Li4BaAs2 (R-3m); PET-OMAD-S (machine-learned potential) (remark: without LO-TO splitting); top zone-centre optical mode: 400 1/cm
V5Ru (Cmmm), (100) plane strained biaxially by -0.75%; PET-OMAD-S (machine-learned potential) (remark: without LO-TO splitting); top zone-centre optical mode: 309 1/cm